| Formula | Symmetry | Case | Functional | Formation energy [eV] |
|---|---|---|---|---|
| trigonal In$_{2}$AsSb | P3m1, #156 | neutral V$_{\mathrm{In}}$ center (next to 3 As and 1 Sb), in-plane strain: +1% biaxial, plane: (0001), cell size: 36 atoms, μ$_{i}$ = μ$_{i}$(pure element) | MACE-MPA-0+D3(BJ) (machine-learned potential) | 1.8 |